DFT results

At the r2SCAN level, GaB4N5 (space group R3m) (+2% biaxial strain in the (10-10) plane, other dimensions held) shows a mean distance to the nearest neighbour of 1.591 Å, a shortest distance from N to its first shell of neighbours of 1.531 Å and a longest distance from N to its first shell of neighbours of 1.669 Å.
At the PBE level, TiTaC2 (space group R3m) (+2% biaxial strain in the (0001) plane, other dimensions held) shows a mean distance to the nearest neighbour of 2.083 Å, a shortest distance from Ti to its first shell of neighbours of 2.094 Å and a longest distance from Ti to its first shell of neighbours of 2.114 Å.